Calculated properties

third transition state of HF2⁻ attack on the silicon nitride model cluster Si(OH)3-NHSiH3 in aqueous solution (Si–N cleavage pathway), 2 further explicit waters, etchant at 1 mol/L, associative path; at this point: Si-N breaks / ωB97M-V/SMD//B3LYP-D4 / WBI of the Si–N bond to the leaving group: 0.20 / central Si atomic charge (IAO): 1.93 e / intrinsic atomic orbital (IAO) charge of the departing nitrogen: -0.99 e
first intermediate, acid hydrolysis (H3O⁺, aq.) of the Si-N bond of SiF3-NHSiH3, silicon nitride cluster, 1 further explicit water, etchant at 1 mol/L, associative path; at this point: adduct / ωB97M-V/SMD//B3LYP-D4 / WBI of the Si–N bond to the leaving group: 0.50 / central Si atomic charge (IAO): 2.05 e / intrinsic atomic orbital (IAO) charge of the departing nitrogen: -0.94 e / bond order (Wiberg) of the new Si–O linkage: 0.50
first transition state in the aqueous cleavage of the Si-N bond of Si(NH2)(OH)2-N(SiH3)2 (a cluster model of silicon nitride) by HO2⁻ (keeping its O-O bond), 3 further explicit waters, etchant at 1 mol/L, associative path; at this point: Si-O forms / ωB97M-V/SMD//B3LYP-D4 / WBI of the Si–N bond to the leaving group: 0.66 / central Si atomic charge (IAO): 1.80 e / intrinsic atomic orbital (IAO) charge of the departing nitrogen: -1.33 e / Si-O WBO (bond being formed): 0.19
earliest intermediate in the cleavage of the Si-N bond joining Si(CH3)2(NH2) to NHSiH3 (a SiCN cluster model) by aqueous H3PO4 with H3O⁺, 3 further explicit waters, etchant at 1 mol/L, its parts already together, associative path; at this point: adduct / ωB97M-V/SMD//B3LYP-D4 / WBI of the Si–N bond to the leaving group: 0.77 / central Si atomic charge (IAO): 1.57 e / intrinsic atomic orbital (IAO) charge of the departing nitrogen: -1.14 e / bond order (Wiberg) of the new Si–O linkage: 0.37